Computed values

We ran DFT (r2SCAN) on tetragonal Pd14ZnAl in P4/mmm, No. 123 and found that its electric field gradient Vzz at Zn is -0.38 ×10²¹ V/m², its electric field gradient asymmetry η at the zinc nucleus is 0.00, its Zn NQCC (absolute value) is 1.13 MHz, its highest Zn NQR frequency is 0.340 MHz, its electric field gradient Vzz at Al is -0.41 ×10²¹ V/m² and its electric field gradient asymmetry η at the aluminum nucleus is 0.00.
When orthorhombic Y3RhSn2 in Pnma, No. 62 is calculated with DFT (r2SCAN), the electric field gradient Vzz at Rh is 16.1 ×10²¹ V/m² and the electric field gradient asymmetry η at the rhodium nucleus is 0.06.
We ran r²SCAN+U on NaCoFeF6 in P-31c and found that its electric field gradient Vzz at Na is -0.03 ×10²¹ V/m², its electric field gradient asymmetry η at the sodium nucleus is 0.00, its Na NQCC (absolute value) is 0.075 MHz, its highest Na NQR frequency is 0.037 MHz, its electric field gradient Vzz at Co is 9.47 ×10²¹ V/m² and its electric field gradient asymmetry η at the cobalt nucleus is 0.00.
When kagome FeGe is calculated with DFT (r2SCAN), the electric field gradient Vzz at Fe is -4.37 ×10²¹ V/m² and the electric field gradient asymmetry η at the iron nucleus is 0.61.
When tetragonal MoFeNi6 in P4/mmm, No. 123 is calculated with DFT (r2SCAN), the electric field gradient Vzz at Mo is 2.62 ×10²¹ V/m², the electric field gradient asymmetry η at the molybdenum nucleus is 0.00, the Mo NQCC (absolute value) is 1.39 MHz, the highest Mo NQR frequency is 0.418 MHz, the electric field gradient Vzz at Fe is -0.45 ×10²¹ V/m² and the electric field gradient asymmetry η at the iron nucleus is 0.00.
When triclinic C12H15ClN2O5 in P-1, No. 2 is calculated with r²SCAN+rVV10, the electric field gradient Vzz at Cl is 35.5 ×10²¹ V/m², the electric field gradient asymmetry η at the chlorine nucleus is 0.11, the Cl NQCC (absolute value) is 70.1 MHz and the highest Cl NQR frequency is 35.1 MHz.
When Hf2TiPdN in P4/mmm is calculated with DFT (r2SCAN), the electric field gradient Vzz at Hf is -27.9 ×10²¹ V/m², the electric field gradient asymmetry η at the hafnium nucleus is 0.11, the Hf NQCC (absolute value) is 2272 MHz, the highest Hf NQR frequency is 486 MHz, the electric field gradient Vzz at Ti is -9.61 ×10²¹ V/m² and the electric field gradient asymmetry η at the titanium nucleus is 0.00.
When tetragonal Cu2S in P43212, No. 96 is calculated with DFT (r2SCAN), the electric field gradient Vzz at Cu is 5.62 ×10²¹ V/m², the electric field gradient asymmetry η at the copper nucleus is 0.45, the Cu NQCC (absolute value) is 29.9 MHz, the highest Cu NQR frequency is 15.4 MHz, the electric field gradient Vzz at S is -6.49 ×10²¹ V/m² and the electric field gradient asymmetry η at the sulfur nucleus is 0.35.
When hexagonal HfNiP in P63/mmc, No. 194 is calculated with DFT (r2SCAN), the electric field gradient Vzz at Ni is -0.79 ×10²¹ V/m², the electric field gradient asymmetry η at the nickel nucleus is 0.00, the Ni NQCC (absolute value) is 3.09 MHz, the highest Ni NQR frequency is 1.54 MHz, the electric field gradient Vzz at P is 1.34 ×10²¹ V/m² and the electric field gradient asymmetry η at the phosphorus nucleus is 0.00.
We ran DFT (r2SCAN) on tetragonal La4MgGa3 in P4/mmm, No. 123 and found that its electric field gradient Vzz at La is 2.94 ×10²¹ V/m², its electric field gradient asymmetry η at the lanthanum nucleus is 0.79, its La NQCC (absolute value) is 14.6 MHz, its highest La NQR frequency is 2.93 MHz, its electric field gradient Vzz at Mg is 0.15 ×10²¹ V/m² and its electric field gradient asymmetry η at the magnesium nucleus is 0.00.
We ran DFT (r2SCAN) on Sr2AgAu4Ga3 in P-4m2 and found that its electric field gradient Vzz at Sr is 1.25 ×10²¹ V/m², its electric field gradient asymmetry η at the strontium nucleus is 0.83, its Sr NQCC (absolute value) is 9.22 MHz, its highest Sr NQR frequency is 1.45 MHz, its electric field gradient Vzz at Ag is 3.36 ×10²¹ V/m² and its electric field gradient asymmetry η at the silver nucleus is 0.00.
We ran r²SCAN+rVV10 on orthorhombic LiHgI3 in Cmc21, No. 36 and found that its electric field gradient Vzz at Li is 0.009 ×10²¹ V/m², its electric field gradient asymmetry η at the lithium nucleus is 0.72, its Li NQCC (absolute value) is 0.0085 MHz and its highest Li NQR frequency is 0.0046 MHz.
When rhombohedral Cs4TlCe3Se8 in R-3m, No. 166 is calculated with r²SCAN+rVV10, the electric field gradient Vzz at Tl is 2.39 ×10²¹ V/m² and the electric field gradient asymmetry η at the thallium nucleus is 0.00.
We ran DFT (r2SCAN) on monoclinic EuTiV2O8 in C2, No. 5 and found that its electric field gradient Vzz at Eu is 16.7 ×10²¹ V/m², its electric field gradient asymmetry η at the europium nucleus is 0.92, its Eu NQCC (absolute value) is 366 MHz, its highest Eu NQR frequency is 97.9 MHz, its electric field gradient Vzz at Ti is -2.62 ×10²¹ V/m² and its electric field gradient asymmetry η at the titanium nucleus is 0.82.
We ran r²SCAN+U on rhombohedral Cs2KMo3F12 in R-3m, No. 166 and found that its electric field gradient Vzz at Cs is -3.09 ×10²¹ V/m², its electric field gradient asymmetry η at the cesium nucleus is 0.00, its Cs NQCC (absolute value) is 0.256 MHz, its highest Cs NQR frequency is 0.055 MHz, its electric field gradient Vzz at K is 3.03 ×10²¹ V/m² and its electric field gradient asymmetry η at the potassium nucleus is 0.00.
We ran DFT (r2SCAN) on tetragonal YCoRuSi2 in I-4m2, No. 119 and found that its electric field gradient Vzz at Y is -5.61 ×10²¹ V/m², its electric field gradient asymmetry η at the yttrium nucleus is 0.00, its electric field gradient Vzz at Co is -0.75 ×10²¹ V/m², its electric field gradient asymmetry η at the cobalt nucleus is 0.00, its Co NQCC (absolute value) is 7.62 MHz and its highest Co NQR frequency is 1.63 MHz.
When rhombohedral Rh3ZnIn3 in R-3m, No. 166 is calculated with DFT (r2SCAN), the electric field gradient Vzz at Rh is 1.32 ×10²¹ V/m², the electric field gradient asymmetry η at the rhodium nucleus is 0.53, the electric field gradient Vzz at Zn is 6.03 ×10²¹ V/m², the electric field gradient asymmetry η at the zinc nucleus is 0.00, the Zn NQCC (absolute value) is 17.8 MHz and the highest Zn NQR frequency is 5.34 MHz.
When rhombohedral SrRh12Si6 in R-3m, No. 166 is calculated with DFT (r2SCAN), the electric field gradient Vzz at Sr is -2.79 ×10²¹ V/m², the electric field gradient asymmetry η at the strontium nucleus is 0.00, the Sr NQCC (absolute value) is 20.6 MHz, the highest Sr NQR frequency is 3.43 MHz, the electric field gradient Vzz at Si is 2.84 ×10²¹ V/m² and the electric field gradient asymmetry η at the silicon nucleus is 0.45.
We ran r²SCAN+U on trigonal Rb3CaNp2O9 in P3m1, No. 156 and found that its electric field gradient Vzz at Ca is -0.35 ×10²¹ V/m², its electric field gradient asymmetry η at the calcium nucleus is 0.00, its Ca NQCC (absolute value) is 0.341 MHz and its highest Ca NQR frequency is 0.073 MHz.
When Bi2MoO6 in Pca21 is calculated with DFT (r2SCAN), the electric field gradient Vzz at Mo is -18.7 ×10²¹ V/m², the electric field gradient asymmetry η at the molybdenum nucleus is 0.31, the Mo NQCC (absolute value) is 9.94 MHz and the highest Mo NQR frequency is 2.93 MHz.
When tetragonal MgNiRh2N in P4/mmm, No. 123 is calculated with DFT (r2SCAN), the electric field gradient Vzz at Mg is -0.66 ×10²¹ V/m², the electric field gradient asymmetry η at the magnesium nucleus is 0.00, the Mg NQCC (absolute value) is 3.15 MHz, the highest Mg NQR frequency is 0.946 MHz, the electric field gradient Vzz at Ni is 6.99 ×10²¹ V/m² and the electric field gradient asymmetry η at the nickel nucleus is 0.00.
When tetragonal KTlCeBr6 in P42nm, No. 102 is calculated with r²SCAN+rVV10, the electric field gradient Vzz at Ce is 2.52 ×10²¹ V/m² and the electric field gradient asymmetry η at the cerium nucleus is 0.98.
We ran r²SCAN+rVV10 on triclinic C17H14AuClN2 in P-1, No. 2 and found that its electric field gradient Vzz at Cl is 14.5 ×10²¹ V/m², its electric field gradient asymmetry η at the chlorine nucleus is 0.03, its Cl NQCC (absolute value) is 28.6 MHz and its highest Cl NQR frequency is 14.3 MHz.
When tetragonal Rb2AgCuCl6 in I4/mmm, No. 139 is calculated with r²SCAN+U+rVV10, the electric field gradient Vzz at Rb is 0.34 ×10²¹ V/m², the electric field gradient asymmetry η at the rubidium nucleus is 0.30, the Rb NQCC (absolute value) is 1.09 MHz, the highest Rb NQR frequency is 0.552 MHz, the electric field gradient Vzz at Ag is 3.06 ×10²¹ V/m² and the electric field gradient asymmetry η at the silver nucleus is 0.09.